## tetragonal ThNiAl2Si (#107)
r²SCAN results
shear modulus μ: 69 GPa
modulus of elasticity in tension: 173 GPa

## RbP2N3F2 (P31m)
r²SCAN results
shear modulus μ: 34 GPa
modulus of elasticity in tension: 79 GPa

## Rb2LiYBr6 elpasolite (Fm-3m)
r²SCAN results
shear modulus μ: 11 GPa
modulus of elasticity in tension: 27 GPa

## Ni2Be9Si (R3m), no spin
r²SCAN results
shear modulus μ: 154 GPa
modulus of elasticity in tension: 346 GPa

## orthorhombic NaCl·H2O (#51)
r2SCAN+rVV10 results
shear modulus μ: 11 GPa
modulus of elasticity in tension: 29 GPa

## cubic ReTeS (#216)
r²SCAN results
shear modulus μ: 48.7 GPa
modulus of elasticity in tension: 121 GPa

## LiLuS2 (R-3m)
r²SCAN results
shear modulus μ: 35 GPa
modulus of elasticity in tension: 87 GPa

## V3BN (Cmcm)
r²SCAN results
shear modulus μ: 183 GPa
modulus of elasticity in tension: 452 GPa

## trigonal BaCdO2 (#152)
r2SCAN+rVV10 results
shear modulus μ: 14.8 GPa
modulus of elasticity in tension: 41.7 GPa

## tetragonal AgIn3Sb2Te2 (#115), NSP calculation
r2SCAN+rVV10 results
shear modulus μ: 17 GPa
modulus of elasticity in tension: 46 GPa

## orthorhombic Au2Sc3F15 (#65)
r2SCAN+rVV10 results
shear modulus μ: 21 GPa
modulus of elasticity in tension: 54 GPa

## MnCoB (P4/mbm), no spin
r²SCAN results
shear modulus μ: 140 GPa
modulus of elasticity in tension: 368 GPa

## tetragonal KNi5AlAs2 (#123)
r²SCAN results
shear modulus μ: 40 GPa
modulus of elasticity in tension: 102 GPa

## hexagonal FeWN2 (#194)
r²SCAN results
shear modulus μ: 104 GPa
modulus of elasticity in tension: 279 GPa

## Mg3Ti4V2N9 (I41/a)
r²SCAN results
shear modulus μ: 184 GPa
modulus of elasticity in tension: 436 GPa

## cubic lead(II) selenide (PbSe) (#221)
r2SCAN+rVV10 results
shear modulus μ: 17 GPa
modulus of elasticity in tension: 46 GPa
experiment: PbSe (Fm-3m): shear modulus 25.4 GPa, Young's modulus 65.2 GPa (300 K, from measured sound speeds, ultrasonic pulse-echo)